NiCoF4 (space group Cmmm) | r²SCAN+U | elastic constant (C11) 228 GPa | elastic constant (C12) 28.8 GPa | elastic constant (C13) 102 GPa | elastic constant (C22) 217 GPa | elastic constant (C23) 88.5 GPa | elastic constant (C33) 212 GPa
YCoNi (space group P-6m2) | r2SCAN meta-GGA | mean Bader charge (Y) 1.68 e | mean Bader charge (Co) -0.75 e | mean Bader charge (Ni) -0.93 e
SrAu3Sb (space group Cmcm) | r²SCAN+rVV10 | formation energy -0.52 eV/atom
MnNi15Zn4 (space group P4/mmm) | r2SCAN meta-GGA | mean Bader basin volume (Mn) 9.9 Å³ | mean Bader basin volume (Ni) 11.3 Å³ | mean Bader basin volume (Zn) 10.4 Å³
Sc6RuTe2 (space group P-62m) | r2SCAN meta-GGA | resistivity times mean free path along worst axis 34.6 ×10⁻¹⁶ Ω m²
Ni4Cu3 (space group I4/mmm) | r2SCAN meta-GGA | nearest neighbours (Ni–Ni) 2.42 Å | nearest neighbours (Cu–Cu) 2.49 Å
La2RhIrAl4 (space group Amm2) | r2SCAN meta-GGA | colour CIELAB (L*) 77 | colour CIELAB (a*) 3 | colour CIELAB (b*) 4 | colour CIELAB (C*) 5
Sb2AsP (space group R3m) | r²SCAN+rVV10 | elastic constant (C11) 122 GPa | elastic constant (C12) 40.8 GPa | elastic constant (C13) 26.6 GPa | elastic constant (C33) 38.7 GPa | elastic constant (C44) 42.4 GPa | elastic constant (C14) 23.9 GPa
CeTeO5 (space group C2/c) | r2SCAN meta-GGA | volume 14.2 Å³/atom
Ti12Sn3Sb (space group Pmmm) | r2SCAN meta-GGA | site moments (Sb) -0.05 μB
WMoGe4 (space group P4/mmm) | r2SCAN meta-GGA | interband ε2 (0.5 eV) 3.5 | interband ε2 (0.75 eV) 3.1 | interband ε2 (1 eV) 3.6 | interband ε2 (1.25 eV) 6.9 | interband ε2 (1.5 eV) 7.7 | interband ε2 (2 eV) 32
KLaCdO3 (space group P21/m) | r2SCAN meta-GGA | quadrupole coupling size (La) 68.7 MHz | highest NQR line (La) 14.7 MHz | field gradient Vzz (Cd) 5.30 ×10²¹ V/m² | field gradient's asymmetry (Cd) 0.25